FeN (P63mc), (0001) surface by DFT-r2SCAN (remark: may be polar) => specific surface energy 1.70 J/m²
Hg2AsBr (I-42d), (110) surface by r2SCAN+rVV10 => specific surface energy 0.17 J/m²
orthorhombic Be3Li4O5(051) (Imm2, no. 44) by DFT-r2SCAN (remark: may be polar) => specific surface energy 1.13 J/m²
tetragonal Hf2Mn2Ba4O11(100) (P42/mmc, no. 131) by DFT-r2SCAN (remark: may be polar) => specific surface energy 1.12 J/m²
monoclinic GeO2(011) (P21/c, no. 14) by DFT-r2SCAN => specific surface energy 1.31 J/m²
tetragonal GaMn2ThGe(001) (I4mm, no. 107) by DFT-r2SCAN => specific surface energy 1.77 J/m²
LaMoN3 (P31c), (10-11) surface by DFT-r2SCAN (remark: perhaps lowered by a distortion) => specific surface energy 0.88 J/m²
rhombohedral W4Ti3C5(01-18) (R-3m, no. 166) by DFT-r2SCAN => specific surface energy 2.34 J/m²
pyrochlore Zr2La2O7(111) by DFT-r2SCAN => specific surface energy 1.11 J/m²
monoclinic Cs2HgTe2O6(11-2) (C2/m, no. 12) by DFT-r2SCAN => specific surface energy 0.16 J/m²
monoclinic WHfO4(011) (P21/c, no. 14) by DFT-r2SCAN => specific surface energy 1.47 J/m²
SrCoGe (I41md), (110) surface by DFT-r2SCAN => specific surface energy 0.82 J/m²
hexagonal WFeN2(10-10) (P63/mmc, no. 194) by DFT-r2SCAN => specific surface energy 2.60 J/m²
monoclinic ZrMg2B4O10(111) (Pc, no. 7) by DFT-r2SCAN => specific surface energy 1.38 J/m²
tetragonal SnHf2O2(102) (I4/mmm, no. 139) by DFT-r2SCAN => specific surface energy 1.13 J/m²
BeCN2 (Pnma), (010) surface by DFT-r2SCAN => specific surface energy 0.06 J/m²